Computed values

With r²SCAN+rVV10, we obtain for one Co adatom on the Cu(111) surface biaxially compressed by 3% a nearest-neighbour distance to Cu at the preferred adsorption site of 2.37 angstrom, an adatom height at the lowest-energy site, relative to the outermost atom of the clean surface of 1.84 angstrom, a Bader charge in the most favourable adsorption site of 0.25 e, an absolute value of the Hirshfeld-projected spin moment on the adatom, most stable site of 2.09 μ_B and an energy in the hcp hollow less that in the fcc hollow of 0.017 eV.